HSE06-D3(BJ)//r2SCAN+rVV10 gives the reaction N-SiH2Cl* + H → N-SiHCl* + H2 (hydrogen abstraction by a radical; following N-H* + SiH2Cl2 → N-SiH2Cl* + HCl; the grafted Si is bonded to one NH of the surface) on β-Si<sub>3</sub>N<sub>4</sub>(0001) terminated with 6.0 NH<sub>2</sub> and 6.0 NH groups per nm² (1.50 nm² slab cell) (remark: not checked against measurements) a ΔE‡ (from the adsorbed state) of 0.05 eV, a transition-state energy relative to the separated reactants of 0.04 eV, a reverse reaction barrier relative to the adsorbed product state of 0.65 eV and an energetic span δE, max(E<sub>j</sub> − E<sub>i</sub>) with state j after state i, desorption included of 0.07 eV.

ωB97M-V//r2SCAN+rVV10 with a CCSD(T) cluster correction predicts that the reaction O-SiCl3* + NH3 → O-SiCl2(NH2)* + HCl (co-reactant's ligand exchange; following O-H* + SiCl4 → O-SiCl3* + HCl; the grafted Si is bonded to one O of the surface) on α-cristobalite SiO2(101) with 4.9 single silanols per nm² (1.63 nm² cell) (remark: r2SCAN+rVV10 missed its lab check on barriers) has a ΔE‡ (from the adsorbed state) of 0.55 eV, a transition-state energy relative to the separated reactants of -0.10 eV, a reverse barrier (from the adsorbed state) of 0.51 eV and an energetic span δE, max(E<sub>j</sub> − E<sub>i</sub>) with state j after state i, desorption included of 0.69 eV.

r2SCAN+rVV10 predicts that the reaction GeH4(g) + Cl* → GeH3* + HCl(g) (exchange with a surface group; the two bonds swap partners) at a surface Ge atom next to Si on Cl-covered Si(001)-2×1 (2.36 nm² cell) (remark: not checked against measurements) has a ΔE‡ (from the adsorbed state) of 1.51 eV, a transition-state energy relative to the separated reactants of 1.37 eV and a reverse reaction barrier relative to the adsorbed product state of 1.16 eV.

HSE06-D3(BJ)//r2SCAN+rVV10 gives the reaction SiH4(g) → SiH3* + H* (dissociative adsorption; SiH3 goes to the Ge rest atom and H to the Ge adatom) at an adatom and the nearest rest atom (bare Ge and bare Ge) on clean (111) surface of germanium in its 2×2 adatom reconstruction (1.66 nm² slab cell) (remark: r2SCAN+rVV10 missed its lab check on barriers) a ΔE‡ (from the adsorbed state) of 0.82 eV, a transition-state energy relative to the separated reactants of 0.45 eV, an activation energy for the back reaction of 1.55 eV and an overall activation energy, largest rise from any state to a later one of 0.82 eV.

optB88-vdW//r2SCAN+rVV10 predicts that the reaction [C2H3O2]* + Hf(NMe2)4 → NMe2* + [C2H3O2]Hf(NMe2)3* (Hf(NMe2)4 = tetrakis(dimethylamido)hafnium) at a full inhibitor layer of acetic acid (bound by AcOH + OH* → C2H3O2* + H2O; 4.1 per nm²) on amorphous MoO<sub>3</sub> with 4.1 OH/nm² (model of the native oxide on Mo) (lateral cell area: 1.46 nm²) (remark: not checked against measurements; a lower path may exist; from a constrained structure, not a true saddle; includes a rearrangement of the surface; one patch of a glass that a learned potential made; the reference layer relaxed to a lower form) has a barrier height measured from the adsorbed state of 0.19 eV.

rev-vdW-DF2 on r2SCAN+rVV10 geometries gives the reaction Si-N + H2O → Si-OH + H-N of one molecule with one Si-N bond in hydrogenated amorphous silicon carbonitride (SiCN:H) with 39% H (modelled as Si36N22C28H54) (at the bond with the lowest transition state found) (remark: barely checked against measurements; the glass is a bond-switching model; probably about 0.2 eV too low, to judge by coupled cluster on molecules) a reaction barrier measured from the molecule's most stable state beside the bond of 0.83 eV.

ωB97M-V//r2SCAN+rVV10 gives the etch step (*Si)GeH(OH)2 + H2O(g) → *SiH + GeH(OH)3(g) (H2O breaking the last Ge-Si back bond) on Si(111) with one H on each top Si atom (lateral cell area of 1.15 nm²) (remark: r2SCAN+rVV10 missed its lab check on barriers) a barrier height measured from the adsorbed state of 1.90 eV, a transition-state energy relative to the separated reactants of 1.52 eV and an activation energy of the reverse reaction, measured from the adsorbed products of 1.64 eV.

r2SCAN on r2SCAN+rVV10 geometries gives the reaction Si-C + H2O → Si-OH + H-C of one molecule with one Si-C bond in a-SiCN:H with 21 at.% H (modeled as Si<sub>46</sub>N<sub>32</sub>C<sub>26</sub>H<sub>28</sub>) (a single 1.92 Å bond, picked for its low TS energy, between the attacked Si (bound to 2 N, 2 C) and the leaving C (bound to 1 H, 3 Si, angles to the bond 84°, 111°, 113°)) (remark: barely checked against measurements; the glass is a bond-switching model; other bonds change too; this glass's gap and easiest reactions may be those of defects; probably about 0.2 eV too low, to judge by coupled cluster on molecules; the highest of 2 saddles; a higher saddle may lie on the way) a reaction barrier measured from the molecule's most stable state beside the bond of 0.49 eV.

optB88-vdW//r2SCAN+rVV10 predicts that the reaction C6H6N* + H2O → aniline + OH* at a full inhibitor layer of aniline (bound by aniline → C6H6N* + ½ H2; 4.5 per nm²) on TiN(100) (clean surface) (lateral cell area: 1.78 nm²) (remark: r2SCAN+rVV10 missed its lab check on layers' densities and losses) has a barrier height measured from the adsorbed state of 0.16 eV, a transition-state energy relative to the separated reactants of -1.00 eV, a reaction energy to the adsorbed products, relative to the separated reactants of -1.30 eV, a ΔE<sub>r</sub> for non-interacting reactants going to non-interacting products of 0.52 eV, a ΔE<sub>rxn</sub> (separated reactants → separated products, surface annealed) of 0.26 eV and a ΔE<sub>des</sub> (gaseous product) of 1.82 eV.

RPBE//r2SCAN+rVV10 gives the reaction HfCp2Cl2 → C10H9Cl2Hf* + H* (by C-H scission; HfCp2Cl2 = dichlorobis(cyclopentadienyl)hafnium) on bare Cu(111) (0.88 nm² cell) (remark: r2SCAN+rVV10 missed its lab check on barriers) a barrier height measured from the adsorbed state of 2.51 eV and a transition-state energy relative to the separated reactants of 2.92 eV.

RPBE//r2SCAN+rVV10 gives the reaction aniline → NHPh* + H* (dissociative adsorption) on W(110) clean surface (1.13 nm² slab cell) (remark: r2SCAN+rVV10 missed its lab check on barriers) a ΔE‡ (from the adsorbed state) of 0.85 eV, a transition-state energy relative to the separated reactants of -0.48 eV and an activation energy for the back reaction of 0.97 eV.

rev-vdW-DF2//r2SCAN+rVV10 predicts that the reaction MoCl5 → MoCl4* + Cl* (dissociative adsorption) on clean (0001) surface of the α polymorph of Al<sub>2</sub>O<sub>3</sub> (1.37 nm² slab cell) (remark: r2SCAN+rVV10 missed its lab check on barriers; a lower path may exist; the saddle covers only part of the step) has an E<sub>a</sub> (relative to the path's starting point) of 0.16 eV and a transition-state energy relative to the separated reactants of -2.69 eV.

HSE06-D3(BJ)//r2SCAN+rVV10 gives the reaction Ge2H6(g) → GeH3* + GeH3* (dissociative adsorption; GeH3 goes to the Si atom and GeH3 to the P atom) at the two atoms of one dimer (bare Si and bare P) on H-terminated Si(001)-(2×1) except at the reaction site (2.36 nm² slab cell) (remark: r2SCAN+rVV10 missed its lab check on barriers) a ΔE‡ (from the adsorbed state) of 0.69 eV, a transition-state energy relative to the separated reactants of 0.06 eV and an overall activation energy, largest rise from any state to a later one of 0.69 eV.

RPBE//r2SCAN+rVV10 predicts that the reaction CH3* + H* → CH4(g) (recombinative desorption) at two bonded surface atoms (Ga-CH3 and N-H) on +3.0% in-plane-strained GaN(10-10) with no spectator adsorbates (1.40 nm² slab cell) (remark: r2SCAN+rVV10 missed its lab check on barriers) has an activation barrier of 2.30 eV and a reverse reaction barrier relative to the adsorbed product state of 1.13 eV.

rev-vdW-DF2//r2SCAN+rVV10 gives the reaction Si-H* + HfCl4 → Si-Cl* + HfHCl3 on 4H-SiC(0001), with one H on each top Si atom (0.98 nm² cell) (remark: r2SCAN+rVV10 missed its lab check on barriers; on the hexagonally stacked one of this polytype's two terraces) a barrier height measured from the adsorbed state of 1.58 eV and a transition-state energy relative to the separated reactants of 1.28 eV.

HSE06-D3(BJ)//r2SCAN+rVV10 gives the reaction C4H12NOSi* + H2O → C4H13NOSi + OH* at a full inhibitor layer of bis(dimethylamino)dimethylsilane (bound by SiMe2(NMe2)2 + H* → SiC4H12N* + C2H7N; 1.7 per nm²) on amorphous HfO<sub>2</sub> surface with an OH density of 6.7 nm⁻² (lateral cell area: 1.19 nm²) (remark: r2SCAN+rVV10 missed its lab check on layers' densities and losses; one patch of a glass that a learned potential made) a barrier height measured from the adsorbed state of 0.62 eV, a transition-state energy relative to the separated reactants of 0.02 eV, a reaction energy to the adsorbed products, relative to the separated reactants of -0.01 eV, a ΔE<sub>r</sub> for non-interacting reactants going to non-interacting products of 1.14 eV and a ΔE<sub>des</sub> (gaseous product) of 1.16 eV.

r2SCAN+rVV10 predicts that the reaction C2H3O2* + H2 → AcOH + H* at a full inhibitor layer of acetic acid (bound by AcOH → C2H3O2* + ½ H2; 7.6 per nm²) on bare Ru(0001) (1.57 nm² cell) (remark: this method missed its lab check on layers' densities and losses; includes a rearrangement of the surface) has a barrier height measured from the adsorbed state of 1.45 eV.